Calculated properties

Calculations on the Mn2La3Sb3O14(11-20) surface (R-3m, no. 166) (outermost layer half a layer of La2Sb2, subsurface 2 O, from the bulk band edges) with HSE yield an electron affinity of 1.8 eV.
Calculations on interstitial Bi in orthorhombic Bi2Se3 (Pnma) with r²SCAN+rVV10 with HSE06 band edges yield a zero phonon line (hole capture at charge +1) of 0.87 eV, a relaxation energy (hole capture at charge +1) of 0.29 eV, a mean phonon energy (hole capture at charge +1) of 12 meV, a lower bound on the Huang Rhys factor (hole capture at charge +1) of 24.2, a classical barrier to nonradiative capture (hole capture at charge +1) of 0.30 eV and an emission peak if radiative (hole capture at charge +1) of 0.58 eV.
Calculations on interstitial Ru in zinc-blende GaAs (F-43m) with DD-RSH-CAM yield a zero phonon line (electron capture at charge +2) of 1.27 eV, a relaxation energy (electron capture at charge +2) of 0.19 eV, a mean phonon energy (electron capture at charge +2) of 21 meV, a lower bound on the Huang Rhys factor (electron capture at charge +2) of 9.3, a classical barrier to nonradiative capture (electron capture at charge +2) of 1.50 eV and an emission peak if radiative (electron capture at charge +2) of 1.08 eV.
With r²SCAN with HSE06 band edges, we obtain for a calcium vacancy (V_Ca) in heidornite (Na2Ca3B5O18S2H2Cl) (4e position (0, 0.39, 0.25), grown under conditions most conducive to this defect) a formation energy with Fermi level in mid gap of 0.47 eV.